Simulation summary

We ran DD-PBE0 on HSE06 geometries on the (Li_i + Al_Si) complex in low quartz (O2Si) (charge -1, spin 1/2, about C1 symmetry, nucleus: O with 2 Si at 1.66 to 1.73 Å and 1 Li at 1.83 Å, 1.73 Å from the atom with the most spin) (remark: this charge is never the stable one; the sign means little, as η is near 1) and found that its ¹⁷O quadrupolar coupling constant C_Q is 3.08 MHz. When the Ta_Ti defect in rutile O2Ti (charge 0, spin 1/2, about C2v symmetry, nucleus: O with 3 Ti at 1.86 to 2.03 Å, 2.03 Å from the atom with the most spin, mean of 2 alike, the lower in isotropic coupling's size of 2 such) is calculated with DD-PBE0 on HSE06 geometries (remark: the defect's images may have set the spin's place; the sign means little, as η is near 1), the ¹⁷O quadrupolar coupling constant C_Q is 1.13 MHz. We ran PBEsol on HSE06 geometries on the (Si_Y + Al_Y) complex in cubic O3Y2 (charge 0, spin 1/2, on the Y site with 6 O at a mean 2.28 Å and the Y site with 6 O at a mean 2.28 Å, about C1 symmetry, nucleus: O with 4 Y at 2.22 to 2.30 Å, 4.18 Å from the atom with the most spin) (remark: this charge is never the stable one; the sign means little, as η is near 1) and found that its ¹⁷O quadrupolar coupling constant C_Q is -0.73 MHz. When the (Va_O + Y_Hf) complex in HfO2 (Pca2_1, #29) (charge 0, spin 1/2, on the O site with 3 Hf at a mean 2.10 Å, about C1 symmetry, nucleus: O with 3 Hf at 2.02 to 2.21 Å, 4.02 Å from the atom with the most spin) is calculated with r²SCAN on HSE06 geometries (remark: the electron may be partly the host's own), the ¹⁷O quadrupolar coupling constant C_Q is 1.65 MHz and the integrated spin magnetization in the atom's Voronoi volume is 0.038 electrons. When the (W_Hf + Ga_Hf) complex in HfO4Zr (Pc, #7) (polar orthorhombic phase, Hf and Zr in alternate (001) planes, charge -2, spin 3/2, about C1 symmetry, nucleus: O with 1 Zr at 2.11 Å, 1 Hf at 2.12 Å and 1 W at 2.12 Å, 2.12 Å from the atom with the most spin) is calculated with DFT-HSE06 (remark: the sign means little, as η is near 1), the ¹⁷O quadrupolar coupling constant C_Q is 2.14 MHz and the η is 0.97. When the Rh_Zr defect in monoclinic O2Zr (charge -2, spin 1/2, about C1 symmetry, nucleus: O with 2 Zr at 1.98 to 2.00 Å and 1 Rh at 2.19 Å, 2.19 Å from the atom with the most spin) is calculated with r²SCAN on HSE06 geometries (remark: this charge is never the stable one), the ¹⁷O quadrupolar coupling constant C_Q is -1.62 MHz and the integrated spin magnetization in the atom's Voronoi volume is 0.090 electrons. We ran r²SCAN on HSE06 geometries on the (Va_Al + N_O) complex in theta-Al2O3 (charge +1, spin 1/2, on the Al site with 4 O at a mean 1.77 Å and the O site with 3 Al at a mean 1.83 Å, about C1 symmetry, nucleus: O with 3 Al at 1.74 to 1.90 Å, 2.63 Å from the atom with the most spin) and found that its ¹⁷O quadrupolar coupling constant C_Q is 2.98 MHz and its integrated spin magnetization in the atom's Voronoi volume is 0.019 electrons. When the Tc_Ti defect in tetragonal O3SrTi (charge +2, spin 1/2, about C1 symmetry, nucleus: O with 1 Tc at 1.97 Å, 1 Ti at 1.98 Å and 2 Sr at 2.71 to 2.75 Å, 1.97 Å from the atom with the most spin) is calculated with r²SCAN on HSE06 geometries (remark: some of the distortion may be the host's own), the ¹⁷O quadrupolar coupling constant C_Q is -2.71 MHz and the integrated spin magnetization in the atom's Voronoi volume is 0.058 electrons. When Al on Ge's site next to F on O's site in alpha-quartz GeO2 (P3121) (charge -1, spin 1/2, about C1 symmetry, nucleus: O with 2 Ge at 1.72 to 1.79 Å, 1.79 Å from the atom with the most spin) is calculated with r²SCAN on HSE06 geometries (remark: this charge is never the stable one), the ¹⁷O quadrupolar coupling constant C_Q is -7.71 MHz and the integrated spin magnetization in the atom's Voronoi volume is 0.065 electrons. We ran r²SCAN on HSE06 geometries on the (Ga_Mg + B_Mg) complex in rock-salt MgO (charge +1, spin 1/2, about Cs symmetry, nucleus: O with 1 Ga at 1.96 Å and 4 Mg at 1.99 to 2.12 Å, 2.76 Å from the atom with the most spin, mean of 2 alike) (remark: this charge is never the stable one) and found that its ¹⁷O quadrupolar coupling constant C_Q is -3.74 MHz and its integrated spin magnetization in the atom's Voronoi volume is 0.042 electrons. When the Mn_La defect in A-type La2O3 (charge 0, spin 2, about C1 symmetry, nucleus: O with 1 Mn at 1.89 Å and 3 La at 2.41 to 2.53 Å, 1.89 Å from the atom with the most spin, mean of 2 alike) is calculated with r²SCAN on HSE06 geometries, the ¹⁷O quadrupolar coupling constant C_Q is -2.79 MHz and the integrated spin magnetization in the atom's Voronoi volume is 0.050 electrons. We ran r²SCAN on HSE06 geometries on Tc on Sn's site in rutile SnO2 (P42/mnm) (charge +1, spin 1, about C2h symmetry, nucleus: O with 3 Sn at 2.05 to 2.08 Å, 3.79 Å from the atom with the most spin, mean of 4 alike) and found that its ¹⁷O quadrupolar coupling constant C_Q is 6.42 MHz and its integrated spin magnetization in the atom's Voronoi volume is 0.011 electrons. We ran r²SCAN on HSE06 geometries on the Nb_Ga defect in monoclinic Ga2O3 (charge +1, spin 1/2, on the Ga site with 6 O at a mean 2.00 Å, about Cs symmetry, nucleus: O with 2 Ga at 1.85 to 1.97 Å and 1 Nb at 2.00 Å, 2.0 Å from the atom with the most spin, mean of 2 alike) and found that its ¹⁷O quadrupolar coupling constant C_Q is -3.00 MHz and its integrated spin magnetization in the atom's Voronoi volume is 0.042 electrons. When the (P_Si + F_O) complex in hafnon (HfO4Si) (charge -1, spin 1/2, about C1 symmetry, nucleus: O with 1 Si at 1.66 Å and 2 Hf at 2.07 to 2.28 Å, 2.87 Å from the atom with the most spin) is calculated with r²SCAN on HSE06 geometries (remark: this charge is never the stable one), the ¹⁷O quadrupolar coupling constant C_Q is 3.00 MHz and the integrated spin magnetization in the atom's Voronoi volume is 0.015 electrons. We ran r²SCAN on HSE06 geometries on the (Mg_Zn + Ag_Zn) complex in wurtzite OZn (P6_3mc, #186) (charge 0, spin 1/2, about C1 symmetry, nucleus: O with 3 Zn at 1.95 to 1.96 Å and 1 Ag at 2.23 Å, 2.23 Å from the atom with the most spin) and found that its ¹⁷O quadrupolar coupling constant C_Q is -1.51 MHz and its integrated spin magnetization in the atom's Voronoi volume is 0.117 electrons. When the (O_C + Al_C) complex in cubic diamond (C) (charge 0, spin 1/2, about Cs symmetry, nucleus: O with 2 C at 1.45 Å and 1 Al at 1.71 Å, part of the defect, 2.09 Å from the atom with the most spin) is calculated with r²SCAN on HSE06 geometries, the ¹⁷O quadrupolar coupling constant C_Q is -11.0 MHz and the integrated spin magnetization in the atom's Voronoi volume is 0.088 electrons.